Calculated properties

- Gd4OsBr4 in C2/c: r²SCAN+rVV10 electron occupation of the 4p subshell per bromine atom 5.3, occupied Br 4p band centre relative to the VBM -5.69 eV
- RbPuSnSe3 in #11: r²SCAN+rVV10 electron effective mass along [010] 2.9 m_e, effective mass mn* for electrons 4° away from [101] 14 m_e